Simulation summary

compound, space group, method, result
Hf4AuGeC2, P-6m2, r2SCAN meta-GGA, d_NN(Hf–C) 2.27 Å; d_NN(Hf–Ge) 2.85 Å; d_NN(Hf–Au) 2.93 Å
CsNa2CrO4, I-42m, r2SCAN+U, conduction-band density-of-states effective mass 4.4 m_0; effective conduction band density of states (300 K) 2.3e+20 per cm³; energy separation to the next conduction band of the same spin 0.84 eV; valence-band hole effective mass 8.5 m_0; hole DOS effective mass 8.9 m_0; effective density of states for holes at room temperature 6.6e+20 per cm³
Cs2AuBr5, I4mm, r2SCAN+rVV10, distance to the convex hull 18 meV/atom; cohesion energy 2.76 eV per atom; density 4.82 g/cm³; SOC-corrected formation energy -1.164 eV per atom
NaAuI2, R-3m, r2SCAN shifted to the HSE06 gap + spin-orbit coupling, RI at 589 nm (polarization ⊥ c) 1.82; real part of the refractive index for E ∥ c at 589 nm 2.26
ScSeCl, P42/mmc, r2SCAN+rVV10, effective mass of electrons 0.62 m_0
CaLaB12, Fm-3m, r2SCAN meta-GGA, reflectance at 450 nm 30 %; reflectance at 550 nm 28 %; reflectance at 633 nm 18 %; reflectance at 650 nm 17 %
SrRh2Sb2, I4/mmm, r2SCAN meta-GGA, plasma frequency 3.95 eV; rms Fermi velocity ⟨v_F²⟩^(1/2) 4.68 ×10⁵ m/s; resistivity–mean free path product (ρλ) 16.8 ×10⁻¹⁶ Ω m²; lowest plasma frequency ω_p 3.68 eV; ħω_p (max) 4.43 eV; ρλ along the most favorable axis 15.8 ×10⁻¹⁶ Ω m²
MnIn2TiO6, R3, r2SCAN+U, effective mass of holes in the a–b plane 2.2 m_0; effective mass of holes in the c direction 1.7 m_0